DFT results

According to PBEsol on HSE06 geometries, Cr on Al's site in wurtzite AlN (P63mc) (charge +1, spin 1, about C3v symmetry, nucleus: Al with 4 N at 1.88 to 1.92 Å, 4.95 Å from the atom with the most spin) (remark: the isotropic part lacks core polarization) has an isotropic component of the aluminum-27 hyperfine interaction of 0.20 MHz and a b(²⁷Al) = (A∥ − A_iso)/2 of 0.15 MHz.